Calculated properties

At the PBEsol level, Ge substituting for Al in CuGa4Al (I4/mcm) (1 in 4) shows a substitutional energy of 0.43 eV. At the r²SCAN+D3(BJ)-ATM level, the P(C) defect (site 1 of 2) in ordered Ge0.5Si5.5C (R3m) (substituted fraction x = 1/6) shows a substitutional energy of -2.00 eV. According to MACE-MPA-0 (machine-learned potential), the O(C) defect in Zr2ScMgC (P4/mmm) (substituted fraction x = 1/6) has a substitutional energy of -4.40 eV. At the TM level, the I(Te) defect (site 1 of 3) in a sheet of Ta2Te3 (substituted fraction x = 1/18) shows a substitutional energy of 0.43 eV. At the r²SCAN+D3(BJ)-ATM level, Si substituting for Ga in Ga2Al3N5 (Imm2) (1 in 10) (remark: doubtful: it includes the strain energy of another functional's geometry) shows a substitutional energy of 0.58 eV. According to r²SCAN, the Cl(Te) defect (site 1 of 2) in Sc6As2Te3Se (P-1) (substituted fraction x = 1/9) has a substitutional energy of -0.10 eV. At the SevenNet-0 (machine-learned potential) level, the Ge(Si) defect (site 2 of 2) in LuSi2NbO8 (I-4) (substituted fraction x = 1/8) shows a substitutional energy of 3.21 eV. According to PET-OMat-S (machine-learned potential), the Si(N) defect (next to 2 Ga and 2 In) in AlGa2In2N5 (Cm) (substituted fraction x = 1/25) has a substitutional energy of 4.32 eV.